Computed values

SrPbSn2O6 (space group R3, No. 146) / r2SCAN meta-GGA / lattice parameter a 5.577 Å / c 16.86 Å / theoretical density 6.892 g/cm³ / mean nearest-neighbor separation 2.135 Å / shortest bond length from Pb to its first coordination sphere 2.356 Å / d_max from Pb to its first coordination shell 2.356 Å
V6In2N (space group Fm-3m) / PET-OMAD-S (machine-learned potential) / mean atomic volume 13.4 Å^3/atom
GaSc3N4 (space group R-3m, No. 166) / PBEsol on HSE06 bands + spin-orbit coupling / 300 K electron mobility averaged over x, y and z 448.3 cm² V⁻¹ s⁻¹ / μ_n (⊥ c, T = 300 K) 471.4 cm² V⁻¹ s⁻¹ / μ_n (∥ c, T = 300 K) 402.1 cm² V⁻¹ s⁻¹ / directionally averaged hole mobility at 300 K 239.8 cm² V⁻¹ s⁻¹ / hole mobility in the ab plane at 300 K 117.7 cm² V⁻¹ s⁻¹ / hole mobility μ_h along [001] at 300 K 484.2 cm² V⁻¹ s⁻¹
MgCdZn3S5 (space group R3m, No. 160) / r2SCAN meta-GGA / bulk modulus B 69 GPa
BaCaAsBr (space group R-3m, No. 166) / DSH / calculated minimum direct energy gap 3.382 eV
Ga2Al3PBi4 (space group R3m, No. 160) / PET-OMat-S (machine-learned potential) / bulk modulus B 41 GPa
SrPdH4 (space group Immm, No. 71) / vdW-DF2 (remark: without LO-TO splitting) / highest-frequency Γ mode without LO–TO splitting 1831 cm-1
Ba2HfFeO6 (space group Fm-3m, No. 225) / r2SCAN meta-GGA / heat of formation -2.88 eV atom⁻¹
Ni5Sn (space group Cmmm, No. 65) / r2SCAN+rVV10 / mean atomic volume 11.8 Å^3/atom
RuPt (space group P4/mmm, No. 123) / DFT-LDA / density of states N(E) averaged over approximately E_F ± 0.4 eV 1.275 states/eV per atom / ΔH_mix from the Fm-3m end members Pt and Ru 20.13 meV/atom
TaHfV2N4 (space group Pmm2) / optPBE-vdW / density of states N(E) averaged over approximately E_F ± 0.2 eV 0.563 states/eV per atom
Pb2LaTaO6 (space group R-3, No. 148) / DFT-LDA (remark: doubtful) / directionally averaged hole effective mass (harmonic mean) 0.881 mₑ
chalcopyrite CuInS2 / GGA-PBEsol / Voigt–Reuss–Hill shear modulus 26.55 GPa / Young's modulus E in the Hill approximation 71.30 GPa / elastic constant C11 96.04 GPa / elastic constant C12 64.57 GPa / elastic constant C13 65.61 GPa / elastic constant C33 96.99 GPa
Ca2BiSbO6 (space group R3, No. 146) / SevenNet-0 (machine-learned potential) / Voigt–Reuss–Hill shear modulus 46.68 GPa / Young's modulus E in the Hill approximation 122.7 GPa / elastic constant C11 195.8 GPa / elastic constant C12 98.48 GPa / elastic constant C13 77.34 GPa / elastic constant C33 127.3 GPa
Cu2GaAlSe4 (space group I-4, No. 82) / GGA-PBEsol (remark: without LO-TO splitting) / highest-frequency Γ mode without LO–TO splitting 342 cm-1
Ti4BN3 (space group Pm-3m, No. 221) / optB88-vdW / density of states N(E) averaged over approximately E_F ± 0.2 eV 0.372 states/eV per atom